amorphous InGaZnO4 (cooled at 3 K/ps), O atom (bonded to 2 In and 2 Zn; 2.96 Å from the defect) at an O vacancy (charge +2; the missing O was bonded to 2 In, 1 Ga and 1 Zn; nearest metals In at 2.3 Å, Zn at 2.4 Å, In at 2.4 Å, Ga at 2.7 Å and Zn at 3.2 Å) by r2SCAN (remark: not checked against measurements; a learned potential made the glass; without the cell's charged background, about 0.2 eV higher per unit of positive charge; with the core hole its sign may differ) => initial-state O 1s binding-energy shift (relative to its element's mean in the defect-free film) 0.87 eV, initial-state O 1s binding-energy shift (relative to the same atom without the defect) 0.54 eV